First-principles data

1. clean Si0.75Ge0.25(001)-(2×1) surface, pseudomorphically strained to Si (−1.0% strain), reaction Bi (adatom) + Si (top layer) → Bi (top layer) + Si (adatom) (an adatom's exchange into the top layer), surface supercell of 2.36 nm²: HSE06-D3(BJ)//r2SCAN+rVV10 (remark: not checked against measurements; one random arrangement of the alloy) energy change of the reaction -0.07 eV, ΔE_r (product at best site found) -0.28 eV